initially bare Ge(100), with buckled dimers (p(2×2)), then modified (added F: 9.4 per nm²), recoil ejection of GeF from the surface, kick along the outward normal to the group GeF as a whole, which has 2 Ge-Ge and 2 Ge-F bonds to the surface and whose Ge lies 1.73 Å below the highest atom, 1.28 nm² cell at 0 K by r2SCAN => mean length of its Ge–Ge bonds with the surface prior to the kick 2.42 angstrom, mean Ge–F anchoring bond length, pre-kick 2.00 angstrom, Ge–F distance inside the group before the recoil kick 1.73 angstrom, summed Bader atomic charges of the moiety before the momentum kick 0.66 e, mean Bader charge on the bonded F neighbors before the kick -0.77 e